First-principles data

With DFT-r2SCAN, we obtain for a Ga atom (bonded to 4 O; 3.49 Å from the defect) at an O vacancy holding one H (charge +1; as H on metal; the missing O was bonded to 2 In, 1 Ga and 1 Zn; nearest metals Ga at 2.0 Å, In at 2.0 Å, In at 2.5 Å, Zn at 2.8 Å and Zn at 3.5 Å) in a-InGaZnO4 at a low density of 4.75 g/cm³ (remark: such values missed their lab check; a learned potential made the glass) a NQCC C_Q for Ga-71 of -18.8 MHz and a quadrupole asymmetry parameter η of 0.58.